MoWN$_2$ in Cc, -2% biaxial strain in the (001) plane | DFT (r2SCAN) (remark: doubtful) | strain energy 15.38 meV/atom
Zn$_5$MgO$_6$ in P$\bar{4}$m2, -0.75% uniaxial strain along [100] | rigid-ion Morse (force field) | strain energy 0.203 meV/atom | uniaxial stress σ (positive in tension) -0.757 GPa
BaTi$_2$O$_5$ (barium dititanate) in C2/m, -3% biaxial strain in the (001) plane | DFT-PBE | strain energy 16.77 meV/atom | mean in-plane normal stress in the tension-positive convention -6.653 GPa
InAlAsBi in Pmm2, -1% biaxial strain in the (100) plane | RPBE | strain energy 1.907 meV/atom | mean in-plane normal stress in the tension-positive convention -0.878 GPa
Cu$_3$AgTi$_4$ in Amm2, +2% biaxial strain in the (001) plane | PET-MAD-S 1.6 (machine-learned potential) | strain energy 5.677 meV/atom | mean in-plane normal stress in the tension-positive convention 3.087 GPa
AlCuAsBr in I2$_1$2$_1$2$_1$, +1.6% biaxial strain in the (001) plane, other dimensions held | DFT-PBE | strain energy 3.614 meV/atom | mean in-plane normal stress in the tension-positive convention 1.425 GPa
AlGa$_6$N$_7$ in C2/m, +0.5% biaxial strain in the (100) plane | DFT-PBE | strain energy 0.545 meV/atom | mean in-plane normal stress in the tension-positive convention 1.784 GPa
Mg2HgSeTe2 in I-4m2, +1.2% biaxial strain in the (001) plane | DFT-PBE | strain energy 1.028 meV/atom | mean in-plane normal stress in the tension-positive convention 0.447 GPa
AlInCdO$_4$ in Imma, +2.4% biaxial strain in the (001) plane, other dimensions held | DFT-PBE (remark: doubtful) | strain energy 12.12 meV/atom
GaSe (gallium(II) selenide), nanosheet, -0.8% biaxial strain in its plane | MACE-MPA-0 (machine-learned potential) | strain energy 1.147 meV/atom | avg. in-plane σ$_{2D}$ (tension > 0) -0.741 N/m
TiZr$_2$C in P6$_3$/mmc, +1.6% biaxial strain in the (0001) plane | PET-OMat-S (machine-learned potential) | strain energy 7.840 meV/atom | mean in-plane normal stress in the tension-positive convention 4.413 GPa
MoSSe in P3m1, -1.5% biaxial strain in the (0001) plane | PBE+D3(BJ) | strain energy 7.129 meV/atom | mean in-plane normal stress in the tension-positive convention -3.985 GPa
GaScYN$_3$ in P3m1, -2% biaxial strain in the (0001) plane | DFT-PBE | strain energy 13.07 meV/atom | mean in-plane normal stress in the tension-positive convention -8.863 GPa
HfSSe in P3m1, +1.5% uniaxial strain along [0001] | PBE+D3(BJ) | strain energy 0.549 meV/atom | uniaxial stress σ (positive in tension) 0.582 GPa
Hg2SeTe in P3m1, +2% uniaxial strain along [11-20] | DFT-PBEsol | strain energy 1.350 meV/atom | uniaxial stress σ (positive in tension) 0.693 GPa
InAl$_3$N$_4$ in Cm, -1.5% uniaxial strain along [010] | DFT-PBEsol | strain energy 2.251 meV/atom | uniaxial stress σ (positive in tension) -4.059 GPa